Calculated properties

At the an optimally tuned hybrid (PBE-based, with a spin-orbit correction) level, TlNbO₄ [P2/c, #13] shows a theoretical excess of the least direct gap over the band gap, by the optimally tuned hybrid of 0.13 eV.

At the an optimally tuned hybrid (PBE-based, with a spin-orbit correction) level, CaMg₃Zn₂P₄ [P3̄m1, #164] shows a theoretical excess of the least direct gap over the band gap, by the optimally tuned hybrid of 0.60 eV.

According to an optimally tuned hybrid (PBE-based, with a spin-orbit correction), rhombohedral YOCl has a theoretical excess of the least direct gap over the band gap, by the optimally tuned hybrid of 0.54 eV.

At the an optimally tuned hybrid (PBE-based, with a spin-orbit correction) level, CsHg2Cl5 [C2/m] shows a theoretical excess of the least direct gap over the band gap, by the optimally tuned hybrid of 0.26 eV.

According to an optimally tuned hybrid (PBE-based, with a spin-orbit correction), α-NaFeO2-type SrHfN₂ has a theoretical excess of the least direct gap over the band gap, by the optimally tuned hybrid of 0.61 eV.

According to an optimally tuned hybrid (PBE-based, with a spin-orbit correction), CsK₂Sb [Fm3̄m, #225] has a theoretical excess of the least direct gap over the band gap, by the optimally tuned hybrid of 0.00 eV.

At the an optimally tuned hybrid (PBE-based) level, KBePO4 [Pna21] shows a theoretical excess of the least direct gap over the band gap, by the optimally tuned hybrid of 0.00 eV, a tuned share of exact exchange at short range of 37.2 % and a spread of the Wannier function that it's tuned on of 1.53 Å².

At the an optimally tuned hybrid (PBE-based, with a spin-orbit correction) level, TlSe-type TlInS₂ shows a theoretical excess of the least direct gap over the band gap, by the optimally tuned hybrid of 0.00 eV.